WSnO$_{5}$ (Pm, #6) was studied in CHGNet 0.3.0 (machine-learned potential) (remark: without LO-TO splitting), where its ω$_{max}$(Γ) equals 847 1/cm.

A freestanding sheet of Cr$_{3}$InO$_{4}$Cl$_{4}$ (biaxially strained in plane by +1.5%) was studied in DFT-HSE06, where its calculated band gap equals 3.62 eV.

Within WC, Sn$_{6}$O (P$\bar{3}$1m, #162) is found to have a DOS near E$_{F}$ (about ±0.2 eV) of 0.541 states/eV per atom.

Within PET-OMat-S (machine-learned potential), Cu$_{3}$Co (C2/m, #12) is found to have a minimum optical phonon frequency ω$_{min}$ at the Γ point (imaginary modes negative) of 120.3 1/cm.

TiFe$_{2}$O$_{5}$ (Cmc2$_{1}$, #36) (+1.5% axial strain in the [100] direction) was studied in DFT-PBE, where its longest Ti–neighbour distance in the first coordination sphere equals 2.083 Å and its average strain perpendicular to the loading direction equals -0.597 %.

NiAs-type BiNi (-2% axial strain in the [0001] direction) was studied in DFT-r2SCAN, where its DOS near E$_{F}$ (about ±0.2 eV) equals 0.624 states/eV per atom, its mean Fermi speed equals 6.394 10⁵ m/s, its energy relative to the unstrained structure equals 2.127 meV/atom and its σ$_{uniaxial}$ (tensile > 0) equals -1.864 GPa.

Mg$_{3}$PbS$_{4}$ (R3m, #160) (under 6 GPa) was studied in DFT-PBEsol, where its ΔV/V$_{0}$ equals -9.389 %.

W3MoSe4Te4 (Cm) (+0.8% biaxial strain in the (100) plane) was studied in PBE+D3(BJ), where its cell parameter a equals 27.15 Å, its b lattice parameter equals 3.408 Å, its unit-cell parameter c equals 5.898 Å, its crystallographic density D$_{x}$ equals 9.178 g/cm³, its mean nearest-neighbor separation equals 2.600 Å and its distance from molybdenum to the closest atom in its first coordination shell equals 2.546 Å.

Ru$_{2}$V$_{3}$ZrB (Fd$\bar{3}$m, #227) was studied in DFT-PBE, where its net magnetic moment μ equals 0.00 μB/atom.

Within rev-vdW-DF2, MoVSi$_{4}$ (F222, #22) (fixed TiMoSi$_{4}$ cell) is found to have a DOS near E$_{F}$ (about ±0.2 eV) of 0.567 states/eV per atom.

Within DFT-PBEsol, TiLaKO$_{4}$ (P4/nmm, #129) (-0.8% biaxial strain parallel to (001)) (remark: doubtful) is found to have a hole effective mass (harmonic mean over directions) of 3.992 m₀.

HAlO$_{2}$ (Pmn2$_{1}$, #31) was studied in WC, where its calculated band gap equals 6.06 eV.